DFT results

Q: What does PBEsol give for GeO8Si2Sn (Immm) (at 9 GPa)?
A: The longest distance from O to its first shell of neighbours is 1.987 Å and the change in volume is -3.336 %.

Q: What does HSE06@PBE give for Ba2LaNbO6 (C2/m) (-3% biaxial strain in the (100) plane, other dimensions held)?
A: The calculated smallest direct gap is 5.143 eV.

Task: estimate the PBEsol result for Co2NiSi6 (P-3m1) (-1% biaxial strain in the (0001) plane).
Answer: volume 12.4 Å³/atom

Q: What does MACE-MPA-0 (machine-learned potential) give for B3Co4 (C2/c) (remark: without LO-TO splitting)?
A: The highest zone-center phonon frequency is 722 cm-1.

Q: What does PBEsol give for Cd3SSeTe (P3m1)?
A: The density is 5.529 g/cm³, the mean distance to the nearest neighbour is 2.623 Å, the lattice constant a is 4.330 Å, the lattice constant c is 21.30 Å and the mean distance from the Cd site to its 4 nearest neighbours is 2.660 Å.

Task: estimate the PBE+D3(BJ) result for AsGa2InN2 (I-4m2).
Answer: formation energy -0.09 eV/atom

Q: What does PBE give for N3Ti2Zr (P-3m1) (-1.5% uniaxial strain along [0001])?
A: The lattice constant a is 3.105 Å, the lattice constant c is 7.452 Å, the density is 6.109 g/cm³, the mean distance to the nearest neighbour is 2.165 Å, the shortest distance from N to its first shell of neighbours is 2.145 Å and the longest distance from N to its first shell of neighbours is 2.250 Å.

Q: What does LDA give for NbWMoS6 (Cm)?
A: The density of states within about 0.2 eV of the Fermi level is 0.321 states/eV per atom.

Task: estimate the PET-OMat-S+D3(BJ) (machine-learned potential) result for HfS2Se2Sn (P2/m) (+1.5% biaxial strain in the (100) plane).
Answer: volume 24.1 Å³/atom

Task: estimate the LDA result for ordered GeS0.5Se0.5 (Pmn2_1).
Answer: hole mass (harmonic mean over directions) 0.351 m_e

Task: estimate the r2SCAN+rVV10 result for ordered Hf0.5Ti0.5O2 (Pmmn).
Answer: volume 10.4 Å³/atom

Task: estimate the LAK result for PbTi3 (P6_3/mmc).
Answer: density of states within about 0.2 eV of the Fermi level 0.978 states/eV per atom

Task: estimate the rev-vdW-DF2 result for ReS4V (P-6m2) (at 2 GPa).
Answer: lattice constant a 3.135 Å, lattice constant c 11.44 Å, density 6.230 g/cm³ and mean distance to the nearest neighbour 2.367 Å

Task: estimate the PET-OMAD-S (machine-learned potential) result for C5HfWZr3 (R3m) (remark: without LO-TO splitting).
Answer: highest zone-center phonon frequency 692 cm-1

Q: What does PBE+D3(BJ) give for Mo2S7SeW2 (Cm)?
A: The hole mass (harmonic mean over directions) is 0.715 m_e.

Q: What does HSE06@PBE give for alpha-germanium monosulfide (-1.5% biaxial strain in the (100) plane, other dimensions held)?
A: The calculated band gap is 1.28 eV.
Measurements on unstrained GeS (Pnma) find a band gap of 1.6 eV.

Task: estimate the rev-vdW-DF2 result for Cl6Rb2W (Fm-3m) (on the lattice of Rb2WBr6).
Answer: density of states within about 0.2 eV of the Fermi level 1.382 states/eV per atom

Task: estimate the PET-OMAD-S (machine-learned potential) result for In3GaN4 (Pm) (+2% biaxial strain in the (001) plane).
Answer: energy relative to the unstrained cell 8.282 meV/atom and mean in-plane stress, positive in tension 4.526 GPa

Q: What does BLYP give for CoO2Zn (Cm) (-2% biaxial strain in the (001) plane)?
A: The density of states within about 0.4 eV of the Fermi level is 0.374 states/eV per atom, the spin polarisation near the Fermi level is -94.92 %, the largest spin moment on one atom is 2.564 μB, the energy relative to the unstrained cell is 4.093 meV/atom and the mean in-plane stress, positive in tension is -2.981 GPa.

Task: estimate the PBE result for ordered Mg0.5Zn0.5O (P3m1) (-2% uniaxial strain along [0001]).
Answer: lattice constant a 3.320 Å, lattice constant c 5.104 Å, density 4.147 g/cm³, mean distance to the nearest neighbour 1.993 Å, shortest distance from O to its first shell of neighbours 1.984 Å and longest distance from O to its first shell of neighbours 2.005 Å

Q: What does r2SCAN give for diamond-cubic germanium?
A: The calculated smallest direct gap is 0.335 eV.

Q: What does HSE06@PBE give for F6LiMg2Na (Amm2)?
A: The calculated band gap is 9.44 eV.

Q: What does PBEsol give for AlAsMn2Sm (I4mm)?
A: The volume is 16.9 Å³/atom.

Q: What does rev-vdW-DF2 give for Hf2InLiO6 (Pmm2) (at 3 GPa)?
A: The calculated band gap is 2.21 eV.